Calculations on BaCd2 (Imma) (temperature: 100) with self-consistent phonons (a learned potential corrected by r2SCAN, on DFT's structure as the potential relaxed it when warm) yield a lowest static frequency in the superlattice at 100 K by SCPH in a potential corrected to r2SCAN of 18 cm⁻¹, a static frequency of the softest mode that doubles the cell at 100 K by SCPH in a potential corrected to r2SCAN of 27 cm⁻¹, a static frequency of the lowest optical mode at Γ at 100 K by SCPH in a potential corrected to r2SCAN of 48 cm⁻¹, an anharmonicity σ at 100 K by SCPH in a potential corrected to r2SCAN of 0.20, a volume at 100 K by SCPH in a potential corrected to r2SCAN of 32.10 Å³ per atom and a vibrational free energy at 100 K by SCPH in a potential corrected to r2SCAN of 0.6 meV per atom.